First-principles data

HfMoN3Zr [P6_3mc], neutral molybdenum on the zirconium site, simulation box of 48 atoms by r2SCAN => mean outward shift of the defect site's first shell of neighbours -0.052 Å, largest shift of a host atom 0.062 Å
MoSi2-type AlCr2, substitutional scandium on the aluminum site, site fraction 1/9 by r2SCAN => density of states within about 0.4 eV of the Fermi level 0.731 states/eV per atom